Simulation summary

monoclinic indium(III) sulfide(0 1 0) surface (P21/m, monoclinic), d_slab = 13.6 Å by DFT-LDA → electron affinity χ 4.8 eV
Ba2AuCuAs2 (P-6m2), (11-20) surface, 6.6 Å film by vdW-DF-C09 → electron affinity χ 3.2 eV
monoclinic GdO2(0 1 0) surface (C2/m, monoclinic), d_slab = 3.9 Å by HISS → electron affinity χ 1.1 eV
monoclinic Ba3In2Bi4(0 1 0) surface (C2/m, monoclinic), d_slab = 7.4 Å by DFT (r2SCAN) → electron affinity χ 3.1 eV
rhombohedral Ga3AlP3Sb(11-20) surface (R3m, rhombohedral), d_slab = 7.9 Å by r²SCAN+D4 → electron affinity χ 4.1 eV
rhombohedral SnGeSeTe(11-20) surface (R3m, rhombohedral), d_slab = 6.3 Å by WC → electron affinity χ 4.3 eV
AgCuAl2Se4 (I-42m), (100) surface, 5.6 Å film by r²SCAN+D3(BJ) → electron affinity χ 4.7 eV
SnGe5 (P21/m), (010) surface, 6.2 Å film, hydrogen-capped by vdW-DF-cx → electron affinity χ 3.3 eV
WMoS2Te2, neutral S vacancy (next to 2 Mo and 1 W) in a sheet, 36-atom cell by HSE12s (remark: doubtful) → electron affinity χ 3.5 eV
hexagonal zinc telluride(10-10) surface (P63mc, hexagonal), d_slab = 7.4 Å by DFT (r2SCAN) → electron affinity χ 3.5 eV; vs expt.: ZnTe (zincblende, F-43m): electron affinity 3.53 eV
monoclinic YCuSTe(0 1 0) surface (P21/c, monoclinic), d_slab = 3.7 Å by DFT (r2SCAN) → electron affinity χ 2.5 eV
triclinic Mg2Pb2Se3Te(0 1 0) surface (P1, triclinic), d_slab = 4.2 Å by DFT (PBEsol) → electron affinity χ 3.1 eV
GaTe (R-3m), sheet, 3 layers by r²SCAN+D3(BJ) → electron affinity χ 4.0 eV
HfZr2S6, Sb-for-Hf substitution in a sheet, site fraction 1/4 by hybrid DFT (HSE06) → electron affinity χ 6.0 eV
orthorhombic Ga2TeSe (Pnma, orthorhombic), two-dimensional crystal, N = 2 layers by HSE06+D3 → electron affinity χ 3.7 eV
Cd2Hg2STe3 (Cm), (010) surface, 4.5 Å film by hybrid DFT (HSE06) → electron affinity χ 3.5 eV
InAl3As3Sb (P3m1), (11-20) surface, 10.4 Å film by GAM → electron affinity χ 3.6 eV
tetragonal AuAlS2(1 0 1) surface (P42/m, tetragonal), d_slab = 12.5 Å by DFT (PBEsol) → electron affinity χ 3.9 eV
tetragonal Zn2SnGeAs4(1 0 0) surface (I-4, tetragonal), d_slab = 8.6 Å by BEEF-vdW → electron affinity χ 4.9 eV
CaZnSn (Pnma), (001) surface, 4.0 Å film by AM05 → electron affinity χ 1.9 eV
monoclinic LiCrBr4 (P2/m, monoclinic), two-dimensional crystal, N = 2 layers by LDA+U → electron affinity χ 5.7 eV
monoclinic Cs2PbSbH(0 1 0) surface (P21/m, monoclinic), d_slab = 13.9 Å by DFT (r2SCAN) → electron affinity χ 2.6 eV
MgCdHgS3, (010) film, about 8 Å thick ({100} on the underlying tetragonal axes) by PBEsol+D3 → electron affinity χ 4.3 eV
tetragonal In2SnSe(1 1 0) surface (I-42d, tetragonal), d_slab = 6.7 Å by DFT (r2SCAN) → electron affinity χ 4.2 eV
tetragonal Ba2HfO4(0 0 1) surface (I4/mmm, tetragonal), d_slab = 6.7 Å by r²SCAN+D3(BJ) (remark: doubtful: the cell, or its vacuum, may be too small for this result) → electron affinity χ 0.7 eV
Al3BN2P2 (P3m1), (11-20) surface, 8.2 Å film by rev-vdW-DF2 → electron affinity χ 3.9 eV
trigonal Mg2MnI6 (P-31m, trigonal), two-dimensional crystal, N = 2 layers by HISS → electron affinity χ 2.6 eV
monoclinic cadmium diarsenide(0 0 1) surface (P21/c, monoclinic), d_slab = 4.1 Å by DFT (PBEsol) → electron affinity χ 4.5 eV
tetragonal MgTl2SiTe4(1 0 0) surface (I-42m, tetragonal), d_slab = 12.5 Å by DFT-LDA → electron affinity χ 4.9 eV
trigonal LaAuAsH(11-20) surface (P3m1, trigonal), d_slab = 8.7 Å by DFT (PBEsol) → electron affinity χ 3.7 eV
monoclinic monocalcium aluminate(0 1 0) surface (P21/m, monoclinic), d_slab = 3.8 Å by HSEsol → electron affinity χ 1.3 eV
tetragonal CsKPdH4(1 0 0) surface (I-4m2, tetragonal), d_slab = 12.1 Å by AM05 → electron affinity χ 1.4 eV